Simulation summary

* intermetallic Hf3Bi in Cmcm: DFT (r2SCAN) mean ε2 over 800–2500 nm (interband only, no Drude term) 33
* Ta4BTe8 in Pbam: r2SCAN+rVV10 mean ε2 over 800–2500 nm (interband only, no Drude term) 15
* intermetallic Sc6Ru2Al in Immm: DFT (r2SCAN) mean ε2 over 800–2500 nm (interband only, no Drude term) 43
* PdAg4Sn in C2/m: DFT (r2SCAN) mean ε2 over 800–2500 nm (interband only, no Drude term) 36
* intermetallic Pd6AuZn2 in P4_2/mnm: DFT (r2SCAN) mean ε2 over 800–2500 nm (interband only, no Drude term) 50
* La6Ge2PSe3 in C2/m: r2SCAN+rVV10 mean ε2 over 800–2500 nm (interband only, no Drude term) 6.4
* intermetallic Ag4Au2Sn in C2/m: DFT (r2SCAN) mean ε2 over 800–2500 nm (interband only, no Drude term) 39
* intermetallic Rh5ZnGa4 in P4/mmm: DFT (r2SCAN) mean ε2 over 800–2500 nm (interband only, no Drude term) 19
* FeCo2SnN (iron cobalt tin nitride) in P4/mmm: DFT (r2SCAN) mean ε2 over 800–2500 nm (interband only, no Drude term) 23
* SrMgSi2 in Pnma: DFT (r2SCAN) mean ε2 over 800–2500 nm (interband only, no Drude term) 15
* intermetallic SrRh2IrGa4 in R-3m: DFT (r2SCAN) mean ε2 over 800–2500 nm (interband only, no Drude term) 25
* ZrTa3N6 in P21/m: DFT (r2SCAN) mean ε2 over 800–2500 nm (interband only, no Drude term) 9.5